Simulation summary

Formula, Case, Functional, Remark, Result
CoCp2 adsorbed on a free monolayer of WS2, 0.72 intact molecules per nm², r²SCAN+rVV10, "the gap nearly closes, so it's sensitive to the cell and method", "Bader charge on the adsorbate (net, positive for electron loss) 0.16 e; shift in the local vacuum level above the surface upon adsorption -0.68 eV; absolute Hirshfeld spin moment of the adsorbate 0.81 Bohr magnetons"
amorphous In-Ga-Zn oxide (In:Ga:Zn = 1:1:2), "O atom (neighbours Zn at 1.87 Å (which has 4 O), Zn at 1.90 Å (4 O), In at 2.09 Å (5 O)), defect-free, quenched sample 8, 1 eV broadening, energy scale calibrated to ZnO's measured peak", r²SCAN with half a core hole, not checked against measurements; a learned potential made the glass, oxygen K-edge photoabsorption cross section at peak 1 of 4 0.87 Mb; O K-edge absorption cross section at the 2nd of 4 peaks 1.12 Mb; absolute height of the 3rd of 4 oxygen K-edge absorption peaks 0.53 Mb; O K-edge XAS peak cross-section (peak 4 of 4) 0.42 Mb
C vacancy with added 3 H near the interface of nitrided SiO2 on the polar faces of 4H-SiC, "3.8 Å into 4H-SiC from interface 1, Si face (0001) of 4H-SiC against nitrided SiO2", HSE06, one site in one model; this method missed its lab check, isotropic 29Si hyperfine parameter at the most spin-polarized atom in charge state 0 -316.7 MHz
amorphous InGaO_x (In/Ga = 2/1), "O atom (bonded to 4 In at 2.06 to 2.36 Å), quenched sample no. 3, free of defects", HSE06 on r²SCAN geometries, such values missed their lab check; a learned potential made the glass, C_Q(¹⁷O) 2.67 MHz